{"formula": "monoclinic Pm(SeO3)F", "sg": "P21/m, #11", "xc": "r²SCAN shifted to the HSE06 gap", "remark": "4f levels left out", "onset of direct absorption at 1 per μm [eV]": 5.67, "calculated onset above band gap [eV]": 0.11, "onset of direct absorption at 10 per μm [eV]": 6.32, "direct absorption at 589 nm [per μm]": 0.00, "efficiency of an ideal solar cell 0.5 μm thick by direct absorption [%]": 0.0}
{"formula": "rhombohedral Rb3Tl3CdF8", "sg": "R-3m, #166", "xc": "r²SCAN shifted to the HSE06 gap", "onset of direct absorption at 1 per μm [eV]": 5.14, "calculated onset above band gap [eV]": 0.18, "onset of direct absorption at 10 per μm [eV]": 5.22, "direct absorption at 589 nm [per μm]": 0.00, "efficiency of an ideal solar cell 0.5 μm thick by direct absorption [%]": 0.0}